Ta2NbP3, (10-10) film, about 10 Å thick ({11-20} on the underlying hexagonal axes), with W for the outermost Ta
functional: optB88-vdW
density of states within about 0.2 eV of the Fermi energy: 0.613 states/eV per atom

Cs₆Sn₂Bi₃Sb₃ (space group P1)
functional: PET-MAD-S 1.6 (machine-learned potential)
bulk modulus B: 15 GPa

U₄Re₇Si₆ (space group Im3̄m), neutral missing uranium atom (V_U), 34 atoms per supercell
functional: HSE06
density of states within about 0.4 eV of the Fermi energy: 0.513 states/eV per atom

Co₂FeSi (space group Fm3̄m)
functional: PBEsol+DMFT
maximum long-time d-shell magnetic moment in the paramagnetic phase: 2.518 μ_B
largest instantaneous d-shell magnetic moment: 2.724 μ_B

Ag₅Al₃ (space group R3m), (112̄0) surface, film 4.4 angstroms in thickness
functional: PBEsol
remark: doubtful: this method may have relaxed the cell to another structure than the given one
specific surface energy: 1.2 J/m^2

Sr₂ScBiO₆ (space group R3̄), substitutional barium on the strontium site (Ba_Sr), 1 out of 8
functional: HSE06
calculated largest gap near EF: 3.714 eV
calculated electronic gap between occupied and empty levels: 3.714 eV

ScInS₂, (112̄0) thin film, ca. 7 Å thick, in the ordered crystal's own setting, outermost S sites occupied by O
functional: r²SCAN
E_vac − E_CBM: 3.1 eV

Pt₃Ni₅ (space group P4/mmm), (110) surface, film 5.6 angstroms in thickness
functional: PBEsol
average nearest-neighbor distance: 2.465 angstrom
film thickness (nucleus to nucleus): 3.777 angstrom
minimum atomic pair distance r_min: 2.367 angstrom

V₃SiC (space group Pnma), (001) surface, film 16.7 angstroms in thickness
functional: vdW-DF3-opt2
density of states within about 0.2 eV of the Fermi energy: 0.764 states/eV per atom

rhombohedral strontium uranate, (112̄0) surface, film 3.9 angstroms in thickness
functional: PET-OMat-S (machine-learned potential)
specific surface energy: 0.5 J/m^2

Ca₃Zn₉In₂Ga (space group Fmm2)
functional: r²SCAN
density of states within about 0.4 eV of the Fermi energy: 0.391 states/eV per atom

MgCuP (space group P4/nmm), (001) surface, film 12.2 angstroms in thickness
functional: LDA
E_vac − E_CBM: 3.2 eV

ordered Cd₁.₅Zn₀.₅SnO₄ (space group Imm2), neutral zinc-on-cadmium antisite (Zn_Cd) (6-fold site), 28-atom host supercell, chemical potentials taken from the elemental phases
functional: PBEsol
E_form: -0.8 eV

LaCoGa₆ (space group P4/mmm)
functional: PBEsol
density of states within about 0.4 eV of the Fermi energy: 0.410 states/eV per atom

ordered W₀.₅Mo₀.₅AsBr (space group P3m1), substitutional sulfur on the bromine site (S_Br) (next to 3 Mo), 1 out of 8
functional: HSE06+D3(BJ)
calculated largest gap near EF: 0.604 eV
calculated electronic gap between occupied and empty levels: 0.000 eV

germanium(IV) sulfide (space group P4₂/nmc), substitutional cadmium on the germanium site (Cd_Ge), 1 out of 8
functional: r²SCAN+D3(BJ)
remark: doubtful
ΔE_sub: 1.9 eV

Na2PbGeSe4 (space group Cm), neutral Pb-on-Se antisite (site 2 of 3), 32-atom cell, from the pure elements
functional: TPSS
remark: doubtful: it includes the strain energy of another functional's geometry
E_form: 2.3 eV

RuIrPd (space group P3m1), (112̄0) surface, film 8.1 angstroms in thickness
functional: r²SCAN+SOC
remark: doubtful: it includes the strain energy of another functional's geometry
specific surface energy: 2.7 J/m^2

IrIn₃ (space group Pnma), (010) surface, film 8.3 angstroms in thickness
functional: r²SCAN
remark: doubtful: it includes the strain energy of another functional's geometry
specific surface energy: 0.9 J/m^2

Pd₂MgAl (space group P4/mmm)
functional: AM05
density of states within about 0.4 eV of the Fermi energy: 0.371 states/eV per atom

MgCrF₆ (space group P312), (112̄0) surface, film 12.0 angstroms in thickness
functional: r²SCAN
average nearest-neighbor distance: 1.817 angstrom
film thickness (nucleus to nucleus): 12.29 angstrom
minimum atomic pair distance r_min: 1.680 angstrom

L21 HfNi₂Sn, (110) surface, film 6.6 angstroms in thickness
functional: PBEsol
specific surface energy: 1.7 J/m^2

indium niobate (space group C2/m), substitutional lutetium on the indium site (Lu_In), 1 out of 6
functional: r²SCAN
length of lattice vector a: 13.25 angstrom
b: 3.901 angstrom
lattice parameter c: 6.985 angstrom
mean dopant-site bond length (CN = 6): 2.205 angstrom
change in cell volume per atom: 0.612 %

CoCu₂Al, (112̄0) thin film, thickness ≈ 8 Å, In substituted for the outermost Al
functional: PBEsol
vacuum work function: 4.4 eV

Co6Fe3AlIn2 (space group Immm)
functional: PBEsol
heat of formation: -0.1 eV per atom

TiSi2-type RuAl₂, substitutional lead on the ruthenium site (Pb_Ru), 1 out of 8
functional: HSE06
calculated electronic gap between occupied and empty levels: 0.000 eV

ZrMn₆AlSn₅ (space group P6̄m2), neutral aluminum-on-tin antisite (Al_Sn) (site 3 of 4), 39 atoms per supercell
functional: SOGGA
density of states within about 0.4 eV of the Fermi energy: 0.656 states/eV per atom
spin polarization near EF: 5.24 %
largest on-site spin moment: 2.215 μ_B

ZrAuGa, (11-20) film, about 9 Å thick, with Zn for the outermost Au
functional: PBEsol
density of states within about 0.2 eV of the Fermi energy: 0.809 states/eV per atom

MgBeCd2Te4 (space group Cm), neutral Cd vacancy (site 2 of 2), 48-atom cell
functional: r²SCAN
calculated largest gap near EF: 1.871 eV
calculated electronic gap between occupied and empty levels: 0.000 eV

Co₂Ge₃, (010) thin film, slab thickness of about 10 Å
functional: vdW-DF3-opt1
density of states within about 0.2 eV of the Fermi energy: 0.449 states/eV per atom

U2Pt2In (space group P4/mbm), (100) surface, 7.7 Å film
functional: r²SCAN
remark: not the ground state
density of states within about 0.2 eV of the Fermi energy: 1.153 states/eV per atom
spin polarization near EF: 41.25 %
largest on-site spin moment: 2.684 μ_B

Ti₂Ni₃Si₄ (space group P3̄m1), (112̄0) surface, film 3.8 angstroms in thickness
functional: PET-OMat-S (machine-learned potential)
specific surface energy: 1.6 J/m^2